DFT results

Cu3Au-type ZrPt3
functional: r²SCAN
photon-energy span of the hyperbolic band: 0.00 eV
C*: 4
color coordinate L*: 80
CIELAB red–green component: 3
color coordinate b*: -3
smallest eigenvalue of the plasma frequency tensor: 2.35 eV

Sc2TaAlC2 (P63/mmc)
functional: r²SCAN
photon-energy span of the hyperbolic band: 0.48 eV
C*: 9
color coordinate L*: 76
CIELAB red–green component: 3
color coordinate b*: 8
smallest eigenvalue of the plasma frequency tensor: 1.52 eV

SrCu2As2 (I4/mmm)
functional: r²SCAN
photon-energy span of the hyperbolic band: 0.47 eV
C*: 8
color coordinate L*: 74
CIELAB red–green component: -6
color coordinate b*: 6
smallest eigenvalue of the plasma frequency tensor: 3.36 eV

molybdenum rhenium boride MoReB (Fmmm)
functional: r²SCAN
photon-energy span of the hyperbolic band: 0.00 eV
C*: 2
color coordinate L*: 80
CIELAB red–green component: -2
color coordinate b*: -1
smallest eigenvalue of the plasma frequency tensor: 5.25 eV